{"compound": "amorphous phase of GeS2", "system": "reaction Ge-S + H2 → Ge-H + H-S of one molecule with one Ge-S bond, at the barrier top, for one 2.33 Å bond chosen for a low TS, joining the attacked Ge (4 S neighbours) and the leaving S (3 Ge neighbours, at 76° and 81° to the bond)", "method": "r2SCAN+rVV10", "remark": "a learned potential made the glass; a higher saddle may lie on the way", "imaginary-mode wavenumber with the rest of the host held rigid [cm^-1]": 236, "Ge(attacked)–S(leaving) distance [Å]": 3.57, "Ge–H attack distance (target atom to the attacking atom of the molecule) [Å]": 1.94, "distance d(H–H) between the molecule's attacking atom and the atom being transferred [Å]": 0.82, "distance d(S–H) between the leaving and transferred atoms [Å]": 2.07}
{"compound": "hydrogenated amorphous silicon, with 10% H (modelled as H12Si108)", "system": "reaction Si-Si + H2S → Si-SH + H-Si of one molecule with one Si-Si bond, at one 2.36 Å bond picked as typical, with the attacked Si bonded to 4 Si, and the leaving Si to 4 Si at angles of 88°, 102° and 111° to the bond, at the transition state", "method": "r2SCAN+rVV10", "remark": "a learned potential made the glass; other bonds change too", "imaginary-mode wavenumber with the rest of the host held rigid [cm^-1]": 595, "internuclear distance r(Si–Si), attacked atom to leaving atom [Å]": 2.49, "separation between the Si under attack and the incoming molecule's S [Å]": 2.79, "distance between the S of the molecule and the transferred H [Å]": 1.88, "distance d(Si–H) between the leaving and transferred atoms [Å]": 1.77}
{"compound": "amorphous phase of Y2O3", "system": "reaction Y-O + H2 → Y-H + H-O of one molecule with one Y-O bond, at one 2.28 Å bond picked for a low product, with the attacked Y bonded to 6 O, and the leaving O to 4 Y at angles of 89°, 100° and 134° to the bond, at the transition state", "method": "r2SCAN+rVV10", "remark": "a learned potential made the glass; other bonds change too; the attacked bond doesn't fully break", "imaginary-mode wavenumber with the rest of the host held rigid [cm^-1]": 611, "Y(attacked)–O(leaving) distance [Å]": 2.39, "Y–H attack distance (target atom to the attacking atom of the molecule) [Å]": 2.32, "distance d(H–H) between the molecule's attacking atom and the atom being transferred [Å]": 0.95, "distance d(O–H) between the leaving and transferred atoms [Å]": 1.33}
{"compound": "amorphous Si40O70 (SiOₓ, x = 1.75)", "system": "reaction Si-Si + H2 → Si-H + H-Si of one molecule with one Si-Si bond, at one 2.37 Å bond picked for a low transition state and for a low product, with the attacked Si bonded to 3 O and 1 Si, and the leaving Si to 3 O and 1 Si at angles of 107°, 110° and 112° to the bond, at the transition state", "method": "r2SCAN+rVV10", "remark": "the glass is a bond-switching model; other bonds change too", "imaginary-mode wavenumber with the rest of the host held rigid [cm^-1]": 1217, "internuclear distance r(Si–Si), attacked atom to leaving atom [Å]": 2.74, "Si–H attack distance (target atom to the attacking atom of the molecule) [Å]": 1.72, "distance d(H–H) between the molecule's attacking atom and the atom being transferred [Å]": 1.15, "distance d(Si–H) between the leaving and transferred atoms [Å]": 1.81}